With PBE+D3(BJ), we obtain for a 2D form of rhombohedral Pt$_{2}$PBr (R3m) (2L) an avg. NN distance r$_{NN}$ of 2.458 angstrom, a z$_{max}$ − z$_{min}$ of the atomic positions of 10.05 angstrom and an average interlayer spacing of 6.449 angstrom.